Li2TaNbO6 in C2 (-4.5% biaxial strain in the (001) plane) was studied in MACE-MPA-0 (machine-learned potential), where its strain energy E_s equals 38.95 meV per atom and its average of the two in-plane principal stresses (tension taken as positive) equals -11.89 GPa. Bi3SbTe6 in R3m (under biaxial strain of -3% in the (0001) plane) was studied in PET-MAD-S 1.6+D3(BJ) (machine-learned potential), where its strain energy E_s equals 11.46 meV per atom and its average of the two in-plane principal stresses (tension taken as positive) equals -1.889 GPa. Within SevenNet-l3i5 (machine-learned potential), wurtzite SiC (-0.5% [11-20] uniaxial strain) is found to have a strain energy E_s of 0.268 meV per atom and a uniaxial stress (tension positive) of -1.630 GPa. Fe4Ni in Fmmm (under biaxial strain of -1.5% in the (001) plane) was studied in EAM (force field), where its strain energy E_s equals 6.031 meV per atom and its average of the two in-plane principal stresses (tension taken as positive) equals -5.656 GPa. Fe3Co2Mn in P-3m1 (under biaxial strain of +1.5% in the (0001) plane) was studied in MEAM (force field), where its strain energy E_s equals 6.645 meV per atom and its average of the two in-plane principal stresses (tension taken as positive) equals 5.913 GPa. Within PET-OMat-S (machine-learned potential), Pt2GeSi in Pmn21 (under biaxial strain of +1% in the (010) plane) is found to have a strain energy E_s of 1.654 meV per atom and an average of the two in-plane principal stresses (tension taken as positive) of 1.586 GPa. Te in Pm-3m (-3.6% biaxial strain in the (001) plane, other dimensions held) was studied in PET-OMAD-S (machine-learned potential), where its strain energy E_s equals 34.43 meV per atom and its average of the two in-plane principal stresses (tension taken as positive) equals -5.611 GPa. Within PET-OMat-S+D3(BJ) (machine-learned potential), AlAs (under biaxial strain of +0.75% in the (001) plane) is found to have a strain energy E_s of 0.774 meV per atom and an average of the two in-plane principal stresses (tension taken as positive) of 0.757 GPa. HfNbTi2O8 in Pmmm (under biaxial strain of -2.4% in the (001) plane) was studied in MACE-MPA-0 (machine-learned potential), where its strain energy E_s equals 21.99 meV per atom and its average of the two in-plane principal stresses (tension taken as positive) equals -13.26 GPa. Within r2SCAN, lautite (CuAsS) in Pnma (+0.5% biaxial strain in the (010) plane) is found to have a strain energy E_s of 0.375 meV per atom, an average of the two in-plane principal stresses (tension taken as positive) of 0.760 GPa and a DOS within ~0.4 eV of E_F of 0.067 states/eV per atom. GeHf3O8 in C2 (+1.12% shear strain between [001] and [010]) was studied in WC (remark: doubtful: it includes the strain energy of another functional's geometry), where its strain energy E_s equals 0.195 meV per atom. Within SevenNet-l3i5+D3(BJ) (machine-learned potential), HfF2I2 in Cmmm (+1.6% uniaxial strain along [100]) is found to have a strain energy E_s of 3.728 meV per atom and a uniaxial stress (tension positive) of 2.367 GPa. Al3As2Sb in P3m1 (shear strain of +4.5% between the [11-20] and [1-100] directions) was studied in PET-MAD-S 1.6 (machine-learned potential), where its strain energy E_s equals 5.589 meV per atom and its shearing stress (τ) equals 1.630 GPa. Within MEAM (force field), MnFeNi6 in P4/mmm (under biaxial strain of +1% in the (100) plane) is found to have a strain energy E_s of 1.653 meV per atom and an average of the two in-plane principal stresses (tension taken as positive) of 2.320 GPa. GaAlAsP in Cm (+1.5% uniaxial strain along [100]) was studied in PET-OMat-S (machine-learned potential), where its strain energy E_s equals 1.735 meV per atom and its uniaxial stress (tension positive) equals 1.677 GPa. Within r2SCAN, InGa5As6 in P3m1 (-2% [0001] uniaxial strain) is found to have a strain energy E_s of 4.498 meV per atom and a uniaxial stress (tension positive) of -3.060 GPa. Within PBE+D4, Ga2AlAs3 in Imm2 (+3% uniaxial strain along [010], other dimensions held) is found to have a strain energy E_s of 8.154 meV per atom and a uniaxial stress (tension positive) of 3.727 GPa. Within MACE-MPA-0 (machine-learned potential), Sn3SiO8 in R-3 (+3% uniaxial strain along [11-20]) is found to have a strain energy E_s of 8.404 meV per atom and a uniaxial stress (tension positive) of 8.452 GPa. GaN (+1.5% [11-20] uniaxial strain) was studied in PET-OMat-S (machine-learned potential), where its strain energy E_s equals 2.511 meV per atom and its uniaxial stress (tension positive) equals 4.410 GPa. Cu2CdSnO4 in C2/m (under biaxial strain of -1.5% in the (001) plane) was studied in PBEsol, where its strain energy E_s equals 4.574 meV per atom and its average of the two in-plane principal stresses (tension taken as positive) equals -3.372 GPa. Ni4In3Al3 in P2/m (-2.4% [100] uniaxial strain) was studied in PBE (remark: doubtful), where its strain energy E_s equals 5.675 meV per atom. ZrTiCu2 in P4mm (under biaxial strain of -0.5% in the (001) plane) was studied in EAM (force field), where its strain energy E_s equals 0.203 meV per atom and its average of the two in-plane principal stresses (tension taken as positive) equals -0.420 GPa. Within AM05, SrHfO3 in Imma (uniaxially strained by +1% along [100], zero transverse strain) is found to have a strain energy E_s of 1.235 meV per atom and a uniaxial stress (tension positive) of 2.872 GPa. Fe2CoPd2Ni in Amm2 (-1.5% [010] uniaxial strain) was studied in PET-OMat-S (machine-learned potential), where its strain energy E_s equals 0.869 meV per atom and its uniaxial stress (tension positive) equals -1.448 GPa.